First-principles data

Formula  Symmetry  Method  C44 [GPa]  Voigt-Reuss-Hill Poisson ratio ν_VRH  v_L (polycrystal) [km s⁻¹]  Shear sound speed (polycrystalline) [km s⁻¹]  Elastic Debye temperature θ_D [K]
MgLaPd2  R-3m  MACE-MPA-0 (machine-learned potential)  27.98  0.327  3.871  1.964  233.2